{"formula": "subsurface interstitial P under the Si/Ti-terminated Ti5Si3(0001) surface", "case": "2.1 P atoms/nm², most stable site 2.15 to 4.3 Å deep", "xc": "rev-vdW-DF2", "P vib. freq. (fixed host, min. of 3 modes) [cm⁻¹]": 378, "vibrational wavenumber of P in the frozen host (intermediate mode of three) [cm⁻¹]": 385, "frequency ν of the stiffest of the three localized P modes with the host held fixed [cm⁻¹]": 397}
{"formula": "the transition state for diffusion of P into the Mo(110) surface", "case": "1.8 P atoms/nm², between its most stable site on the surface and that up to 2.15 Å deep", "xc": "rev-vdW-DF2", "remark": "the saddle leads to a state with a displaced host atom", "frozen-host vibration frequency of the phosphorus atom for the softer of its two modes transverse to the path [cm⁻¹]": 427, "higher of the two P vibrational frequencies perpendicular to the path (host atoms fixed) [cm⁻¹]": 474}